Calculations on Be10AlCl3F20 in C2 with HSE06 yield a calculated energy band gap of 6.99 eV.